Calculated properties

| crystal | symmetry | method | result |
|---|---|---|---|
| Li2PbGeSe2S2 | C2 | DFT (r2SCAN) | energy separation between the two highest valence bands 0.24 eV |
| triclinic CaMg$_{3}$Si$_{3}$O$_{10}$ | #2 | DFT (r2SCAN) | shortest Si–O bond length 1.57 Å; shortest Mg–O bond length 1.96 Å; shortest Ca–O bond length 2.29 Å |